Calculated properties

Compound, Symmetry, Case, Theory, Result
Sb2STe2, -, isolated sheet, HSE06@PBE, calculated smallest direct gap 1.215 eV
KScHf2O6, Pmm2, constrained to the KScTi2O6 lattice, PBE+U, electron effective mass 0.93 electron masses